First-principles data

Within DFT (r2SCAN), TaRe<sub>2</sub>Ga [P4/mmm, tetragonal] is found to have an average volume per atom of 15.3 Å³ per atom.
Fe<sub>3</sub>Ge<sub>5</sub>Se<sub>2</sub>Te<sub>6</sub> [Cm, monoclinic] was studied in DFT (PBEsol), where its average volume per atom equals 22.3 Å³ per atom.
Within HSE06+D3, In4TeSeS2 [P1] (Cm order with 30% unlike pairs) is found to have an average volume per atom of 30.2 Å³ per atom.
Within DFT (PBEsol), Ni<sub>2</sub>MnGa [I4/mmm, tetragonal] is found to have an average volume per atom of 11.6 Å³ per atom.
Zr<sub>3</sub>TiBi<sub>4</sub> [P3m1, trigonal] was studied in hybrid DFT (HSE06), where its average volume per atom equals 25.5 Å³ per atom.
RhPtAgAl [F-43m] (at 10 GPa) was studied in DFT (r2SCAN), where its average volume per atom equals 14.4 Å³ per atom.
ZrSnTe4 [Cmc21] was studied in rev-vdW-DF2, where its average volume per atom equals 31.6 Å³ per atom.
Li3CuCl4 [R3m] was studied in hybrid DFT (HSE06), where its average volume per atom equals 20.4 Å³ per atom.